DFT results

We ran r2SCAN+rVV10 on the reaction O-H* + SiHCl3 → O-SiHCl2* + HCl on a-SiO₂ (4.1 OH/nm²) (A = 1.45 nm² per cell) (remark: this method missed its lab check on barriers; one patch of a glass that a learned potential made; the adsorbed and transition states count from slightly different forms of the surface; the reference surface relaxed to a lower form; the slab has a lower form) and found that its activation energy from the adsorbed state is 0.78 eV.
When the etch step F2(g) → F (on a further Si) + F (on its neighbour Si and a further Si), with the surface's Si-Si parted (the first reaction of F2 near the Si-Si back bond of (*Si)2SiF2; once the site has reacted with 1 F2) on Si(111), with one F on each top Si atom (1.15 nm² cell) is calculated with RPBE//r2SCAN+rVV10 (remark: r2SCAN+rVV10 missed its lab check on barriers; a lower path may exist; an adsorbed atom starts beneath the surface; another bond may react more easily), the activation barrier relative to the adsorbed state is 0.33 eV, the transition state energy with respect to the separated reactants is 0.42 eV, the reverse barrier is 4.95 eV and the overall barrier (largest rise from any state to a later one) is 0.42 eV.